DFT results

formula & space group & case & functional & result \\
\hline
CuZn₁₅ & P-6m2 & - & r2SCAN meta-GGA & lattice parameter a 5.394 Å; lattice parameter c 8.766 Å \\
Ga₇Te₁₀ & R32 & substitutional In on the Ga site (site 1 of 3), 1 in 14 & r2SCAN meta-GGA & lattice parameter a 14.60 Å; lattice parameter c 18.23 Å; average distance from the dopant site to its 4 nearest neighbors 2.797 Å; atomic volume change ΔΩ/Ω0 1.273 % \\